clean Ru(10-10), reaction Hf(NMe2)4 → Hf(NMe2)3* + NMe2* (Hf(NMe2)4 = tetrakis(dimethylamido)hafnium) at a full inhibitor layer of (dimethylamino)trimethylsilane (bound by SiMe3(NMe2) → SiC5H14N* + ½ H2; 2.2 per nm²), 10 Pa gas pressure, 0.92 nm² cell / transition-state theory on r²SCAN+rVV10 (remark: not checked against measurements; an unconfirmed saddle; crowded by its periodic images; its electronic state is in doubt; r2SCAN+rVV10's magnetism here may be an artefact; the inhibitors move aside, over an unknown barrier; with estimated vibrations) / log10 A (s⁻¹), reaction from the adsorbed state, 250 °C 8.4 / lg(k/s⁻¹) for the reaction starting from the adsorbed state, 250 °C -12.2
non-crystalline SiO2 with 4.1 surface OH groups per square nanometer, reaction O-H* + AlHMe2 → O-AlHMe* + CH4 (AlHMe2 = hydridodimethylaluminium) at a full inhibitor layer of (dimethylamino)trimethylsilane (bound by SiMe3(NMe2) + H* → SiC3H9* + C2H7N; 2.8 per nm²), 10 Pa gas pressure, 1.45 nm² cell / transition-state theory on r²SCAN+rVV10 (remark: not checked against measurements; one patch of a glass that a learned potential made; the slab has a lower form; with estimated vibrations) / activation energy of the reaction from the adsorbed state, from the local Arrhenius slope at 250 °C 0.84 eV / log10 A (s⁻¹), reaction from the adsorbed state, 250 °C 13.2 / lg(k/s⁻¹) for the reaction starting from the adsorbed state, 250 °C 5.1 / log10 of the rate constant of the reverse reaction in s⁻¹ at 250 °C -8.2 / log10 of the reactive uptake coefficient at 250 °C -7.1